MnP-type PdSi (#62), -2.4% biaxial strain in the (100) plane
functional: PET-OMat-S (machine-learned potential)
lowest zone-center optical phonon frequency (negative if imaginary): 81.75 cm⁻¹

SrNa₂GeBr₆ (#146), on the lattice of Na2SrSnBr6
functional: PET-OMAD-S (machine-learned potential)
lowest zone-center optical phonon frequency (negative if imaginary): 44.76 cm⁻¹

Ga₃PtLa (#107)
functional: PET-OMAD-S (machine-learned potential)
lowest zone-center optical phonon frequency (negative if imaginary): 60.38 cm⁻¹

ZnNi₆Ta (#187)
functional: PET-OMat-S (machine-learned potential)
lowest zone-center optical phonon frequency (negative if imaginary): 102.3 cm⁻¹

NiPtZnTa (#119)
functional: PET-OMat-S (machine-learned potential)
lowest zone-center optical phonon frequency (negative if imaginary): 122.6 cm⁻¹

CdPt₂Mg (#139)
functional: HSE06
lowest zone-center optical phonon frequency (negative if imaginary): 104.2 cm⁻¹

GaTlFr₂Cl₆ (#225)
functional: PBEsol+SOC
lowest zone-center optical phonon frequency (negative if imaginary): 27.79 cm⁻¹

V5Mo (P-3m1), +2.4% biaxial strain in the (0001) plane, other dimensions held
functional: PET-OMAD-S (machine-learned potential)
lowest zone-center optical phonon frequency (negative if imaginary): 140.1 cm⁻¹

Sn₂CdMgAs₄ (#82)
functional: PBEsol
lowest zone-center optical phonon frequency (negative if imaginary): 47.07 cm⁻¹

Hf₂SiO (#194)
functional: r²SCAN
lowest zone-center optical phonon frequency (negative if imaginary): 60.65 cm⁻¹

MgBa₂B₂O₆ (#166)
functional: r²SCAN
lowest zone-center optical phonon frequency (negative if imaginary): 62.03 cm⁻¹
average lattice thermal conductivity at room temperature: 3.381 W/m·K
in-plane (⊥ c) lattice thermal conductivity at room temperature: 3.845 W/m·K
orientation-averaged phonon thermal conductivity at room temperature for isotopically pure material: 3.404 W/m·K

Ag₂Pt₃Ba (#191), on the lattice of BaPt3Cu2
functional: LDA
lowest zone-center optical phonon frequency (negative if imaginary): 44.18 cm⁻¹